[PBEsol on HSE06 geometries] 4H-SiC (P63mc), S on C's site next to a vacancy of Si, 4H polytype, charge +1, spin 3/2, on the hexagonal site of Si and the quasi-cubic site of C, about Cs symmetry, nucleus: Si with 4 C at 1.85 to 1.89 Å, 1.85 Å from the atom with the most spin, mean of 2 alike (remark: a state with opposed spins is lower; the ground state is unsure; the isotropic part lacks core polarization): ²⁹Si isotropic hyperfine coupling constant = 8.21 MHz, b(²⁹Si) (A∥ = a + 2b) = 0.06 MHz
[HSE06] Si, Au_Si–S_Si center, charge 0, spin 1/2, about Cs symmetry, nucleus: Si with 4 Si at 2.36 to 2.37 Å, 5.91 Å from the atom with the most spin, mean of 2 alike (remark: the isotropic part lacks core polarization): ²⁹Si isotropic hyperfine coupling constant = -32.2 MHz, b(²⁹Si) (A∥ = a + 2b) = -4.44 MHz